DFT results

r2SCAN meta-GGA gives LuAsO4 (I41/a) a computed band gap Eg of 4.48 eV.

HSE06 hybrid DFT predicts that cubic AlPtNb (F-43m) has a computed band gap Eg of 0.68 eV.

HSE06 hybrid DFT predicts that monoclinic Ti₂Cu₃LiO₆ (C2/m) has a computed band gap Eg of 2.47 eV.

r2SCAN meta-GGA gives rhombohedral Al₄Cu₉Sr (R3c) a computed band gap Eg of 0.00 eV.

r2SCAN+D4 gives rhombohedral Sb₂Se₃ a computed band gap Eg of 0.22 eV. In the lab, Sb2Se3 (Pnma) shows a band gap of 1.2 eV (300 K).

r2SCAN+U+rVV10 gives PbTi2Si2O(PO4)6 (R-3) a computed band gap Eg of 3.17 eV.

HSE06 hybrid DFT gives orthorhombic Hf₃Ba₅C₂O₁₀ (Pmma) a computed band gap Eg of 3.70 eV.

HSE06 hybrid DFT gives cubic RuSeS (P2₁3) a computed band gap Eg of 1.44 eV.

r2SCAN+rVV10 gives orthorhombic GaAsO₄ (Pnma) a computed band gap Eg of 3.43 eV.

DD-r2SCANH with spin-orbit coupling predicts that orthorhombic WBi₂O₆ (Pca2₁) has a computed band gap Eg of 3.73 eV.

HSE06 hybrid DFT gives MgTe (Pm-3n) a computed band gap Eg of 3.00 eV. Measurements on MgTe (phase not stated) find a band gap of 3.49 eV.

r2SCAN meta-GGA gives Sn5As6 (P3m1) (no spin) a computed band gap Eg of 0.00 eV.